With r2SCAN+rVV10, we obtain for monoclinic Tl2SrUSe4 (space group P2/m, #10) a computed minimum direct band gap of 0.71 eV and a computed band gap including spin-orbit coupling of 0.36 eV.

With r2SCAN+rVV10 shifted to the HSE06 gap, we obtain for triclinic C26H16N2S2 (space group P-1, #2) a computed onset energy in excess of the band gap Eg of 0.00 eV, a direct absorption edge (α = 10 μm⁻¹) of 2.19 eV, a 589 nm absorption coefficient due to k-conserving transitions of 0.00 per μm and an ideal solar conversion efficiency of a 0.5 micron thick PV cell without phonon-assisted absorption of 18.8 %.

Calculations on tetragonal CaNiGeN (space group P4/nmm, #129) with r²SCAN yield an interband contribution to ε2 at 3 eV of 8.0 and an interband contribution to ε2 at 5 eV of 5.6.

Calculations on ZnHfF6 (space group Fm-3m) with r2SCAN shifted to the HSE06 gap yield a direct absorption edge (α = 10 μm⁻¹) of 9.40 eV, a 589 nm absorption coefficient due to k-conserving transitions of 0.00 per μm and an ideal solar conversion efficiency of a 0.5 micron thick PV cell without phonon-assisted absorption of 0.0 %.

With r²SCAN, we obtain for Sr2AmSbO6 (space group P21/c) a μ_Am of 5.36 Bohr magnetons.

With r²SCAN, we obtain for monoclinic Rb3LaF7 (space group Cm, #8) a spontaneous magnetization of 0.049 T and a spin polarization ratio at the Fermi level of -100 %.

Calculations on triclinic Mn3FeSn2(PO4)6 (space group P1, #1) with r2SCAN+U yield a Bader partial charge averaged over Mn sites of 1.73 e, a Bader partial charge averaged over Fe sites of 2.03 e, a Bader partial charge averaged over Sn sites of 2.68 e, a Bader partial charge averaged over P sites of 3.89 e and a Bader partial charge averaged over O sites of -1.50 e.

Calculations on tetragonal KIn2I3 (space group I4/mmm, #139) with r2SCAN+rVV10 yield an electron effective mass in the ab plane of 0.27 m_0 and an electron mass parallel to the c-axis of 1.3 m_0.